First-principles data

cubic Bi12GeO20 (100)/orthorhombic Ca3VN3 (100) interface
functional: r2SCAN+rVV10 with HSE06 band edges
band offset VBM(Bi12GeO20) − VBM(Ca3VN3): -2.17 eV

cubic cadmium selenide (110)/cubic gallium antimonide (110) interface
functional: HSE06
band offset VBM(CdSe) − VBM(GaSb): -1.48 eV

tetragonal silver gallium sulfide (103)/tetragonal copper aluminum diselenide (103) interface, fit 2
functional: HSE06
remark: not checked against measurements
band offset VBM(AgGaS2) − VBM(CuAlSe2): -0.60 eV
band offset CBM(AgGaS2) − CBM(CuAlSe2): -0.62 eV

I-42d AgAlSe2(101) on I-42d AgGaSe2(101)
functional: r2SCAN+rVV10 with dielectric-dependent hybrid r2SCAN band edges
remark: not checked against measurements
band offset VBM(AgAlSe2) − VBM(AgGaSe2): -0.44 eV
band offset CBM(AgAlSe2) − CBM(AgGaSe2): 0.74 eV

monoclinic indium germanate (010)/rhombohedral gallium oxide (0001) interface
functional: r2SCAN+rVV10 with HSE06 band edges
band offset VBM(In2Ge2O7) − VBM(Ga2O3): -0.08 eV
band offset CBM(In2Ge2O7) − CBM(Ga2O3): -0.84 eV

orthorhombic disilicon dinitride oxide (010)/trigonal SrMg2Bi2 (10-11) interface
functional: r2SCAN+rVV10 with HSE06 band edges
band offset VBM(Si2N2O) − VBM(SrMg2Bi2): -3.39 eV
band offset CBM(Si2N2O) − CBM(SrMg2Bi2): 2.70 eV

cubic zinc selenide (110)/cubic aluminum phosphide (110) interface
functional: r2SCAN+rVV10
band offset VBM(ZnSe) − VBM(AlP): 0.06 eV

tetragonal manganese dioxide (101)/rhombohedral nickel titanate (0001) interface
functional: r2SCAN+rVV10 with HSE06 band edges
band offset VBM(MnO2) − VBM(NiTiO3): -0.42 eV
band offset CBM(MnO2) − CBM(NiTiO3): -2.81 eV

tetragonal copper indium diselenide (110)/tetragonal zinc germanium arsenide (110) interface
functional: HSE06
remark: not checked against measurements
band offset VBM(CuInSe2) − VBM(ZnGeAs2): -0.32 eV
band offset CBM(CuInSe2) − CBM(ZnGeAs2): -0.63 eV

tetragonal magnesium silicon arsenide (101)/cubic zinc selenide (110) interface
functional: r2SCAN+rVV10 with HSE06 band edges
band offset VBM(MgSiAs2) − VBM(ZnSe): 1.01 eV
band offset CBM(MgSiAs2) − CBM(ZnSe): 0.43 eV

trigonal hafnium diselenide (0001)/cubic potassium bromide (100) interface
functional: r2SCAN+rVV10 with HSE06 band edges
band offset VBM(HfSe2) − VBM(KBr): 0.66 eV
band offset CBM(HfSe2) − CBM(KBr): -3.86 eV

trigonal CaMg2As2 (10-11)/tetragonal cadmium silicon arsenide (110) interface
functional: r2SCAN+rVV10 with HSE06 band edges
band offset VBM(CaMg2As2) − VBM(CdSiAs2): 0.11 eV
band offset CBM(CaMg2As2) − CBM(CdSiAs2): 0.50 eV